Calculated properties

- rutile TiO2, (101) film at +2% biaxial strain, space group P1, the ideal rutile cell's axes: GGA-PBEsol (remark: the same calculation in r2SCAN+rVV10 missed its lab check; r2SCAN+rVV10 missed a lab check of how strain shifts anatase's soft mode; undoped rutile TiO2 comes out much too soft) soft-mode frequency along a 86 cm-1, soft-mode frequency along b 81 cm-1, soft-mode frequency along c 86 cm-1, soft-mode share of the ionic permittivity along a 0.45, soft-mode share of the ionic permittivity along b 0.11, soft-mode share of the ionic permittivity along c 0.77
- a (001) superlattice of perovskite SrTiO3 and LaAlO3, 2 and 2 cation planes in turn, stress-free, space group P4bm, pseudocubic axes a ≤ b: r2SCAN+rVV10 (remark: this method missed its lab check; omits the quantum motion that keeps real SrTiO3 non-polar) soft-mode frequency along a 154 cm-1, soft-mode frequency along b 154 cm-1, soft-mode frequency along c 136 cm-1, soft-mode share of the ionic permittivity along a 0.41, soft-mode share of the ionic permittivity along b 0.41, soft-mode share of the ionic permittivity along c 0.23
- SrTiO₃ perovskite, (110) film clamped to the lattice of SrRuO3, space group Cc, pseudocubic axes a ≤ b: r2SCAN+rVV10 (remark: this method missed its lab check; functionals disagree on how polar it is; the cell is polar, so this may be a frozen ferroelectric's response; its symmetry isn't settled; r2SCAN+rVV10 missed a lab check of how strain shifts anatase's soft mode; omits the quantum motion that keeps real SrTiO3 non-polar) soft-mode frequency along a 34 cm-1, soft-mode frequency along b 34 cm-1, soft-mode frequency along c 25 cm-1, soft-mode share of the ionic permittivity along a 0.12, soft-mode share of the ionic permittivity along b 0.12, soft-mode share of the ionic permittivity along c 0.26
- Ti-site co-substituted CaTiO₃ perovskite (1 Al + 1 Nb, 8-f.u. cell), most stable configuration found, fully relaxed, P1̄ symmetry, pseudocubic a ≤ b ≤ c: DFT-LDA (remark: the same calculation in r2SCAN+rVV10 missed its lab check) soft-mode frequency along a 98 cm-1, soft-mode frequency along b 97 cm-1, soft-mode frequency along c 95 cm-1, soft-mode share of the ionic permittivity along a 0.21, soft-mode share of the ionic permittivity along b 0.12, soft-mode share of the ionic permittivity along c 0.23
- Ruddlesden-Popper Sr2TiO4 with 2 La for Sr and 2 Na for Sr in 4 formula units, lowest arrangement found, stress-free, space group Cmm2, the ideal Ruddlesden-Popper cell's axes a ≤ b: r2SCAN+rVV10 (remark: this method missed its lab check; the cell is polar, so this may be a frozen ferroelectric's response) soft-mode frequency along a 134 cm-1, soft-mode frequency along b 141 cm-1, soft-mode frequency along c 144 cm-1, soft-mode share of the ionic permittivity along a 0.14, soft-mode share of the ionic permittivity along b 0.13, soft-mode share of the ionic permittivity along c 0.13
- rutile TiO2, (001) film clamped to the lattice of IrO2, space group P42/mnm, the ideal rutile cell's axes a ≤ b: DFT-LDA (remark: the same calculation in r2SCAN+rVV10 missed its lab check; r2SCAN+rVV10 missed a lab check of how strain shifts anatase's soft mode; undoped rutile TiO2 comes out much too soft) soft-mode frequency along a 151 cm-1, soft-mode frequency along b 151 cm-1, soft-mode frequency along c 158 cm-1, soft-mode share of the ionic permittivity along a 0.94, soft-mode share of the ionic permittivity along b 0.94, soft-mode share of the ionic permittivity along c 1
- (001) superlattice composed of the perovskites SrTiO₃ and SrSnO₃, repeat unit of 1 then 1 cation layers, unstressed, symmetry P1, pseudocubic cell with b ≥ a: DFT-LDA (remark: the same calculation in r2SCAN+rVV10 missed its lab check; functionals disagree on how polar it is; the cell is polar, so this may be a frozen ferroelectric's response; its symmetry isn't settled; omits the quantum motion that keeps real SrTiO3 non-polar) soft-mode frequency along a 60 cm-1, soft-mode frequency along b 33 cm-1, soft-mode frequency along c 33 cm-1, soft-mode share of the ionic permittivity along a 0.93, soft-mode share of the ionic permittivity along b 0.90, soft-mode share of the ionic permittivity along c 0.13
- Ti-site co-substituted SrTiO₃ perovskite (1 Zn + 2 Nb, 4-f.u. cell), most favorable arrangement found, cell and ions relaxed, space group P1, referred to pseudo-cubic axes a ≤ b ≤ c: DFT-LDA (remark: the same calculation in r2SCAN+rVV10 missed its lab check; the cell is polar, so this may be a frozen ferroelectric's response; omits the quantum motion that keeps real SrTiO3 non-polar) soft-mode frequency along a 54 cm-1, soft-mode frequency along b 84 cm-1, soft-mode frequency along c 57 cm-1, soft-mode share of the ionic permittivity along a 0.89, soft-mode share of the ionic permittivity along b 0.27, soft-mode share of the ionic permittivity along c 0.53